First-principles data

Task: estimate the LDA result for a 2D sheet of VSb3Se8 in R-3m (number of layers: 2).
Answer: electron work function 5.54 eV

Task: estimate the GGA-PBEsol result for a slab model of the (001) surface of Ti3Zn2O (~8 Å thick, indexed on the ordered crystal's axes, outermost Ti replaced by Zr).
Answer: electron work function 3.44 eV

Q: What does GGA-PBEsol give for the (100) surface of La2Cr2CSi2 in I4/mmm (7.9 Å film)?
A: The electron work function is 3.00 eV.

Q: What does GGA-PBEsol give for a ZrAgAl(11-20) slab in P-6m2 (6.7 Å thick)?
A: The electron work function is 4.31 eV.

Q: What does SCAN+rVV10 give for a Mg3Y3PtSi2(10-10) slab in P-62m (6.2 Å thick)?
A: The electron work function is 3.10 eV.

Q: What does LDA give for a rock-salt YS(001) slab (13.6 Å thick)?
A: The electron work function is 2.73 eV.

Q: What does optPBE-vdW give for the (100) surface of IrRh2Zn in I4/mmm (5.7 Å film)?
A: The electron work function is 5.31 eV.

Q: What does r²SCAN give for a MnFeB2(010) slab in Amm2 (4.3 Å thick)?
A: The electron work function is 4.41 eV.

Q: What does HSE06 give for a slab model of the (100) surface of CaZn2AlSi (film thickness ca. 12 Å, Miller indices {100} in the underlying tetragonal lattice, Sr substitution at the outermost Ca positions)?
A: The electron work function is 3.71 eV.

Q: What does LDA give for a (100) film of AgAl (about 9 Å thick ({110} on the underlying cubic axes))?
A: The electron work function is 4.14 eV.

Q: What does GGA-PBEsol give for a slab model of the (001) surface of PdNi (film thickness ~9 Å, {311}-oriented with respect to the parent cubic axes)?
A: The electron work function is 4.99 eV.

Task: estimate the r²SCAN result for a slab model of the (10-11) surface of Fe4Ni (~8 Å thick ({733} of the parent cubic lattice), outermost Fe replaced by Ru).
Answer: electron work function 4.48 eV

Q: What does r²SCAN give for a slab model of the (110) surface of MnPd4Cu4 (~11 Å thick, indexed on the ordered crystal's axes, outermost Cu replaced by Ag)?
A: The electron work function is 4.73 eV.

Task: estimate the GGA-PBEsol result for an Ag3Cu2Al3(11-20) slab in P3m1 (7.1 Å thick).
Answer: electron work function 4.36 eV

Q: What does rev-vdW-DF2 give for a (11-20) film of LaTaSi3 (about 9 Å thick (on the ordered crystal's own axes))?
A: The electron work function is 4.56 eV.

Q: What does mBEEF give for a Ti2TaSn(110) slab in P4/mmm (4.8 Å thick)?
A: The electron work function is 4.68 eV.

Task: estimate the HSE12s result for a slab model of the (110) surface of NiSe (about 9 Å thick, with tellurium in place of the outermost selenium).
Answer: electron work function 4.77 eV

Task: estimate the BEEF-vdW result for the (100) surface of YZnSbO in P4/nmm (6.1 Å film) (remark: doubtful).
Answer: electron work function 3.33 eV

Q: What does AM05 give for the (110) surface of Sr2Ca in I4/mmm (14.5 Å film)?
A: The electron work function is 0.98 eV.

Q: What does HSEsol give for a (101) film of NbRh (about 11 Å thick, with V for the outermost Nb) (remark: doubtful: the cells may differ in a second way, such as a distortion that only some of them made, so their differences needn't come from the stated change)?
A: The electron work function is 4.28 eV.

Q: What does optPBE-vdW give for the (001) surface of Nb2B3 in Cmcm (7.8 Å film)?
A: The electron work function is 4.35 eV.

Task: estimate the r²SCAN result for a Ti5MoZn4(110) slab in P4/mmm (4.5 Å thick).
Answer: electron work function 4.37 eV

Task: estimate the GGA-PBEsol result for a B19 NbPt(100) slab (11.5 Å thick).
Answer: electron work function 4.78 eV

Task: estimate the GGA-PBEsol result for the (010) surface of La2AlSi in Amm2 (11.2 Å film).
Answer: electron work function 3.13 eV

Task: estimate the HSE06 result for a slab model of the (100) surface of Zr2Ni2Sb (approximately 10 Å thick, indexed in the unit cell of the ordered structure).
Answer: electron work function 3.45 eV

Q: What does GGA-PBEsol give for a Mg3Pd3Ga2(001) slab in Cmcm (13.1 Å thick)?
A: The electron work function is 4.42 eV.

Task: estimate the GGA-PBEsol result for a (100) film of Pd8Ag (about 8 Å thick ({110} on the underlying cubic axes), with Pt for the outermost Pd).
Answer: electron work function 5.41 eV

Task: estimate the rev-vdW-DF2 result for an AgCu4(001) slab in C2/m (4.1 Å thick).
Answer: electron work function 4.61 eV

Q: What does GGA-PBEsol give for a NiSi(110) slab in P4/mmm (9.2 Å thick)?
A: The electron work function is 4.82 eV.
Experimentally, NiSi (Pnma) has a work function of 4.82 eV.

Task: estimate the GGA-PBEsol result for an AuCrTe2(11-20) slab in R-3m (9.9 Å thick).
Answer: electron work function 4.94 eV

Task: estimate the GGA-PBEsol result for a PtAu8(001) slab in I4/mmm (6.1 Å thick) (remark: doubtful).
Answer: electron work function 5.34 eV

Q: What does GGA-PBEsol give for the (101) surface of Hf2TiSi2 in P4/mbm (11.3 Å film)?
A: The electron work function is 3.82 eV.